First-principles data

[rSCAN] Fe2S3 (No. 167) (remark: doubtful): density of states N(E) averaged over approximately E_F ± 0.2 eV = 0.241 states/eV per atom